At the transition-state theory on optB88-vdW//r2SCAN+rVV10 level, the reaction RuO4 → RuO3* + O* at a full inhibitor layer of ethanethiol (bound by EtSH → C2H5S* + ½ H2; 5.0 per nm²), less one molecule per cell, on TiN(100) (clean surface) (1.78 nm² cell, gas at 10 Pa) (remark: not checked against measurements; its electronic state is in doubt; other bonds change too; the inhibitors move aside, over an unknown barrier; with estimated vibrations) shows an Arrhenius activation energy of the surface reaction starting from the adsorbed state at 250 °C of 1.15 eV, a log10 of the rate constant from the adsorbed state in s⁻¹ at 250 °C of 2.1, a decadic logarithm of the reverse reaction rate constant, k in s⁻¹, at 250 °C of 10.1 and a log10 of the forward turnover frequency in s⁻¹ at 250 °C, neglecting the reverse reaction of 2.1.

According to LC-ωPBE-D3(BJ)/SMD//B3LYP-D4 with no outer waters and a literature proton hydration energy, [Co(OH)(H₂O)₅]²⁺(aq) ⇌ [Co(OH)₂(H₂O)₄]⁺(aq) + H⁺(aq) (remark: the same calculation in ωB97M-V/SMD missed its lab check; the method's mean absolute error on like measurements is 4.1 log units) has a negative base-10 logarithm of the acid dissociation constant at 25 °C of 1.5.

According to r²SCAN, Ga on Al's site next to interstitial O in alpha-Al2O3 [R-3c] (charge 0, atom: Al with 7 O at 1.84 to 2.28 Å, 1.8 Å from the defect) has a net Bader charge on Al in the ground state of 2.53 e and a change in Al Bader charge relative to the perfect crystal of 0.01 e.

At the ωB97M-V//ωB97X-D3(BJ) level, the gas-phase ion-pair formation e⁻ + HfCl2(NEtMe) → HfCl2⁻ + NEtMe⁺ (rearranged) + e⁻ (remark: not checked against measurements) shows a 0 K thermochemical limit for the reaction of 7.85 eV.

According to B3LYP-D4/C-PCM with 12 explicit outer waters, [SbF₄(OH)₂]⁻ dissolved in water (octahedral, singlet) has an average Sb–F bond length of 1.970 Å, a Sb–O(H) bond length (avg.) of 1.953 Å, a number of hydrogen bonds donated to outer-sphere water molecules of 2 and a number of HOH···solute hydrogen bonds from the outer waters of 6.

According to RPBE//r2SCAN+rVV10, the reaction O-H* + (O)2Sn(NMe2)2* → (O)3Sn(NMe2)* + HNMe2 (later ligand exchange; following O-H* + Sn(NMe2)4 → O-Sn(NMe2)3* + HNMe2 and then O-H* + O-Sn(NMe2)3* → (O)2Sn(NMe2)2* + HNMe2; the grafted Sn is bonded to two O of the surface) on hydroxylated rutile-SnO₂(110) carrying 4.7 terminal OH nm⁻² and 4.7 bridging OH nm⁻² (1.29 nm² cell) (remark: not checked against measurements; sensitive to the slab's thickness; the proton has already passed before the step; the starting fragment isn't quite the equation's) has a reaction energy including product desorption of 1.03 eV and a reaction energy to separated products at the most favorable site found of 0.16 eV.

At the r2SCAN on r2SCAN+rVV10 geometries level, a surface Co atom (bonded to 9 Co, and to O and C of the adsorbate; 0.1 Å above the adsorbate-free surface's top heavy atom; one of 2 alike) beside reacted W(CO)6 (split into C5O5W (on Co) and CO (on Co)) on bare Co(0001) (coverage 1.19 per nm²) (remark: other products may be lower) shows a Co Bader charge (ground state) of 0.17 e, a q_Bader(Co) with the core hole (hole charge included) of 0.05 e, a m_spin at the Co site (ground state) of 1.84 Bohr magnetons and a site-resolved Co spin moment after core-hole creation of 0.51 Bohr magnetons.

At the r²SCAN level, wurtzite ZnO with La on 4.17% of the cation sites and compensating vacancies on 2.08% of the cation sites (stress-free, one quasi-random Zn45La2O48 cell) (remark: not checked against measurements) shows a kt² of 9.5 %.

According to HSE06 ΔSCF on r2SCAN+rVV10 geometries, a surface Ga atom (bonded to 4 O, and to F of the adsorbate; 1.5 Å below the adsorbate-free surface's top heavy atom) beside reacted F2 (split into F (on Ga and Zn) and F (on Ga)) on a-InGaZnO₄ with OH coverage of 6.9 nm⁻² (coverage 0.86 per nm²) (remark: its lab check passed, but had no case like this; one small patch, and a learned potential made the glass; the surface is metastable, as it has a lower form; its calibration, in a metal, may not carry over; other products may be lower) has a Ga 2p3/2 binding energy (referenced to the vacuum level of the adsorbate-free surface, calibrated to one measured line) of 1122.78 eV.

According to PBEsol on rescaled r2SCAN geometries, a suspended (010)-oriented film, 0.67 nm in thickness, of NiSi [Pnma] (4 atomic layers, with 3.5 O atoms/nm² adsorbed in an ordered layer on the top face, 300 K, current along [100]) (remark: not checked against measurements) has a ballistic conductance per unit width at E − EF = -0.2 eV of 3.15 G₀/nm, a ballistic conductance per unit width at E − EF = -0.1 eV of 3.62 G₀/nm, a ballistic conductance per unit width at E − EF = +0.1 eV of 3.45 G₀/nm and a ballistic conductance per unit width at E − EF = +0.2 eV of 4.48 G₀/nm.

According to scalar-relativistic r2SCAN, an isolated pair of neutral H and Au atoms (lowest electronic state found, the interaction energy over the bare nuclei's repulsion) (remark: not checked against measurements) has a screening function of the repulsive pair potential at 0.7 Å of 0.0239, a screening function of the repulsive pair potential at 0.8 Å of 0.0147, a screening function of the repulsive pair potential at 0.9 Å of 0.00826, a screening function of the repulsive pair potential at 1 Å of 0.00377, a screening function of the repulsive pair potential at 1.1 Å of 0.000629 and a screening function of the repulsive pair potential at 1.2 Å of -0.00153.

According to r2SCAN+rVV10, (001)-oriented polar orthorhombic ZrO₂ (space group Pca2_1) between short-circuited (110)-oriented tantalum electrodes (8 cation planes thick, bcc Ta strained to fit the film, abrupt single-domain model, polarization counted from cubic fluorite) (remark: not checked against measurements) has a lowest eigenvalue of the in-plane strain tensor of the electrode matched to the film (tension positive) of -3.6 % and an electrode ε1 (higher principal value, matched to film, tensile +) of -1.8 %.